{"formula": "amorphous Ga-Zn oxide (Ga:Zn = 1:5)", "case": "O atom (bonded to 4 Zn; 2.75 Å from the defect) at an O vacancy (charge +2; the missing O was bonded to 1 Ga and 3 Zn; nearest metals Zn at 1.8 Å, Zn at 2.1 Å, Zn at 2.3 Å, Ga at 2.5 Å and Zn at 3.2 Å)", "xc": "r²SCAN", "remark": "not checked against measurements; a learned potential made the glass; without the cell's charged background, about 0.2 eV higher per unit of positive charge; with the core hole its sign may differ", "initial-state O 1s core-level shift (CLS) from the mean O binding energy in the defect-free film [eV]": 0.01, "initial-state O 1s core-level shift (CLS) from the same atom's binding energy in the pristine structure [eV]": 0.27}
{"formula": "the reaction Ru(acac)2(CO)2* → Ru(acac)(CO)2* + acac* on Ru(10-11)", "case": "acac: acetylacetonate", "xc": "r2SCAN+rVV10//rev-vdW-DF2", "remark": "the same calculation in rev-vdW-DF2 missed its lab check", "intrinsic activation energy of the surface step, from the adsorbed reactant [eV]": 0.25, "TS energy vs. gas-phase reactant [eV]": -5.24}
{"formula": "aqueous [Ba(OH)(H2O)7]⁺", "case": "dodecahedral, singlet", "xc": "B3LYP-D4/C-PCM with no outer waters", "maximum harmonic frequency ω_max [cm⁻¹]": 3851}
{"formula": "gaseous Mn(tmeda)(C4H14NSi2)2 (C4H14NSi2 has SMILES C[SiH](C)[N-][SiH](C)C)", "case": "from the crystal with space group P21/c, 4 formula units per primitive cell", "xc": "rev-vdW-DF2", "dipole moment [D]": 5.97, "mean Mn–N bond distance [Å]": 2.169}
{"formula": "alpha-Al2O3", "sg": "R-3c", "case": "C on O's site next to Si on Al's site, charge 0, spin 1/2, about C1 symmetry, nucleus: Al with 5 O at 1.88 to 2.02 Å and 1 C at 1.92 Å, 1.92 Å from the atom with the most spin", "xc": "DD-PBE0 on HSE06 geometries", "²⁷Al nuclear quadrupole coupling constant (NQCC) [MHz]": -13.3, "net spin within the atom's Voronoi cell [electrons]": 0.013}
{"formula": "amorphous SiOCN (hydrogen content 11 at.%, cell composition Si40O40N18C10H14)", "case": "reaction Si-O + H2S → Si-SH + H-O of one molecule with one Si-O bond, one scissile bond of 1.63 Å selected for a low-lying transition state, with 4 O around the target Si and 2 Si around the leaving O, whose other bond is at 156° to it", "xc": "rev-vdW-DF2 on r2SCAN+rVV10 geometries", "remark": "not checked against measurements; the glass is a bond-switching model", "energy of the unreacted molecule adjacent to the bond vs. the isolated molecule and guest-free glass [eV]": -0.56}
{"formula": "monoclinic-phase HfO2 (-111), bare prior to replacing O with 2 Cl (5.3 per square nanometre)", "case": "recoil ejection of HfCl2 from the surface, outward normal recoil on the HfCl2 moiety as a whole, bridging ligands shared with neighbours included, surface coordination 4 Hf-O/2 Cl-Hf, Hf 5.73 Å down from the highest atom, 1.31 nm² surface cell, 0 K", "xc": "r2SCAN molecular dynamics", "remark": "not checked against measurements", "estimated final outward KE of escaped HfCl2O following a recoil of 25.72 eV [eV]": 7.05}
{"formula": "reaction SiH3CH3* → CH3* + SiH3* on Si-terminated IrSi(011) (axes b < a < c) precovered with 8.9 CH3 per nm²", "case": "simulation cell of 1.57 nm² in the surface plane", "xc": "harmonic transition-state theory on r2SCAN+rVV10//rev-vdW-DF2", "remark": "the same calculation in rev-vdW-DF2 missed its lab check on clean surfaces' barriers; the layer has a lower arrangement that the search missed; the barrier may be too high, as the path starts above the reactants' lowest state; counts from the reactant's rearranged layer; the top may be too high, as its layer is in a higher form than the reactant's; the barrier may be too low, as DFT didn't follow the whole path", "log10 of the reverse rate constant in s⁻¹ at 300 °C, per site at unit coverages": -9.7, "log10 of the reactive sticking probability at 300 °C, assuming no blocking by the layer": -25.5}
{"formula": "hafnon (hafnium orthosilicate)", "case": "vanadium atom occupying a Hf lattice site, total magnetic moment 0 μB for q = +1 and 1 μB for q = 0", "xc": "DD-r2SCAN", "mass-weighted lattice relaxation ΔQ between the +1 and 0 charge states [amu^½ Å]": 1.78, "maximum atomic displacement between charge states +1 and 0 [Å]": 0.11}
{"formula": "wurtzite gallium(III) nitride", "case": "Al atom occupying a Ga lattice site neighboring a Li atom occupying a Ga lattice site, total magnetic moment 3 μB for q = +1 and 2 μB for q = 0", "xc": "HISS", "remark": "the same atoms are lower as another defect; the spin is unsure; this method missed its lab check", "(+1/0) charge transition level above the VBM [eV]": 0.41, "(+1/0) charge transition level below the CBM [eV]": 3.65}
{"formula": "Zr(NEtMe)4 adsorbed on a free monolayer of MoS2, with one top S in 16 missing", "case": "molecular adsorption, coverage 0.72 nm⁻²", "xc": "rev-vdW-DF2//r2SCAN+rVV10", "remark": "not checked against measurements; the gap nearly closes, so it's sensitive to the cell and method", "adsorption energy (negative if bound) [eV]": -0.94}
{"formula": "diamond cubic silicon", "case": "substitutional Se impurity neighboring a substitutional Zn impurity, charge +1, spin 1/2, about Cs symmetry, nucleus: Si with 4 Si at 2.35 to 2.36 Å, 3.8 Å from the atom with the most spin, mean of 2 alike, the higher in isotropic coupling's size of 2 such", "xc": "DD-PBE0 on HSE06 geometries", "remark": "probably depends on the cell's size", "net spin within the atom's Voronoi cell [electrons]": 0.018}
{"formula": "wurtzite Al0.75Sc0.25N alloyed with Si at 4.17% of the metal sites and C at 4.17% of the non-metal sites", "case": "zero external stress, random alloy modelled by one Al34Sc12Si2C2N46 SQS", "xc": "HSE06 on r2SCAN+rVV10 geometries", "remark": "this method missed its lab check", "calculated band gap Eg (counting any defect levels) [eV]": 4.15}
{"formula": "wurtzite zinc(II) oxide", "sg": "P63mc", "case": "C atom occupying an O lattice site, total magnetic moment 2 μB for q = 0 and 1 μB for q = -1", "xc": "HISS", "remark": "this method missed its lab check", "(0/-1) charge transition level above the VBM [eV]": 2.82, "(0/-1) charge transition level below the CBM [eV]": 0.64}
{"formula": "tantalum nitride Ta4N3", "sg": "I4/mmm", "case": "interstitial Sn, vacancy-ordered rock-salt structure", "xc": "r²SCAN", "partial charge on tin from Bader analysis [e]": -0.70, "local magnetic moment on Sn [μB]": 0, "Ω_rel [Å³]": 22.6, "shortest Sn-Ta interatomic distance [Å]": 2.49, "shortest Sn-N interatomic distance [Å]": 3.01}
{"formula": "the reaction SiH2Cl2* → SiHCl2* + H* on Si-terminated TaSi2(10-12) precovered with 7.9 Br per nm²", "case": "1.53 nm² cell", "xc": "rev-vdW-DF2", "remark": "this method missed its lab check on clean surfaces' barriers; the layer has a lower arrangement that the search missed; the surface itself rearranges; the layer rearranges into a higher form than its reference, and a lower one may exist; may include a further rebuilding of the surface; the barrier may be far too high, as the top wasn't joined to the reactant; no saddle, as the path falls straight to the products", "E_max(proposed path) − E(gas-phase reactant) [eV]": 1.22}
{"formula": "gas-phase ligand exchange W((CH3)3CN)2(N(CH3)2)2 + SiH2Cl2 → W((CH3)3CN)2(N(CH3)2)Cl + SiH2ClN(CH3)2", "xc": "PW6B95-D3(BJ)//ωB97X-D3(BJ)", "remark": "not checked against measurements", "enthalpy of the singlet transition state relative to the separated reactants at 298 K [kJ/mol]": -7.8}
{"formula": "zirconium diboride", "sg": "P6/mmm", "case": "Cr diffusing by the vacancy mechanism, substitutional on the Zr site, paired with a Zr vacancy, chemical potentials limited by the elemental phases or spontaneous vacancy formation, competing compounds neglected", "xc": "RPBE on r2SCAN geometries", "remark": "the same calculation in r2SCAN missed its lab check; may not be converged with the cell's size; diffusion in real samples may be far faster", "activation energy for diffusion including vacancy formation in the zirconium-rich limit [eV]": 9.82, "activation energy for diffusion including vacancy formation in the boron-rich limit [eV]": 6.83}
{"formula": "CN adsorbed on Ir(111) precovered with 5.8 N per nm²", "case": "1.03 nm² cell", "xc": "rev-vdW-DF2", "remark": "this method missed its lab check on clean surfaces", "formation energy (gas-phase references: CH4, NH3, H2) [eV]": 2.71, "adsorption energy relative to that on the clean surface (positive = destabilized) [eV]": 0.31}
{"formula": "carbon on the silicon site near the interface of SiO2 with the polar faces of 4H-SiC (model 3)", "case": "5.8 Å into the 4H-SiC from interface 1, the Si face, (0001), of 4H-SiC against SiO2, at a site bonded to 4 C, Fermi level at the VBM of 4H-SiC, against graphite and Si", "xc": "r²SCAN", "remark": "one site in one model; not checked against measurements", "ΔHf (q = 0) [eV]": 3.67}
{"formula": "InF3(01-12) slab", "case": "ligand transfer F* + HCl → Cl* + HF, which hands Cl to a top In atom (originally bonded to 6 F), lateral cell area of 1.17 nm²", "xc": "HSE06-D3(BJ)//r2SCAN+rVV10", "remark": "not checked against measurements", "energy of the deepest well located, relative to the separated reactants [eV]": -1.49, "ΔE from the most strongly bound state found to the isolated products [eV]": 1.05}
{"formula": "4H-silicon carbide", "case": "B atom occupying a C lattice site neighboring a Be atom occupying a Si lattice site, charge-state-specific ground-state geometry", "xc": "r²SCAN", "remark": "not checked against measurements", "min eig(Pij), elastic dipole tensor, q = -2, EF − E_VBM = 0 (positive for expansion) [eV]": -0.4, "middle of the three eigenvalues of the elastic dipole P, charge state q = -2, Fermi level pinned at the VBM, P > 0 for expansion [eV]": 4.7, "P_max(q = -2, EF = E_VBM), largest eigenvalue of the elastic dipole tensor (positive = expansion) [eV]": 13.0}
{"formula": "β-gallia", "sg": "C2/m", "case": "N atom occupying an O lattice site neighboring an O vacancy, at O sites with 4 Ga neighbors (average 2.01 Å) and 3 Ga neighbors (average 1.87 Å), spin moment 1 μB in the 0 charge state and 0 μB in the -1 charge state, with the 0 charge state in a metastable structure", "xc": "HISS", "remark": "one charge is never the lowest (negative U); the host also self-traps holes; such values missed their lab check", "vertical emission energy for radiative hole capture at charge state -1 [eV]": 1.59, "vertical excitation energy from the VBM to the defect level, initial charge state 0 [eV]": 4.55}
{"formula": "H-terminated Ge(111) (one H per top Ge atom) with 0.8 HCl per nm² adsorbed", "case": "reaction HCl(g) → HCl(surface, split or whole), lateral cell area of 1.25 nm²", "xc": "r2SCAN+rVV10", "remark": "this method missed its lab check on metals; a rebuilt layer, which a real surface needn't reach", "average ΔE of reaction over the coverage range from zero to the present coverage [eV]": 0.02}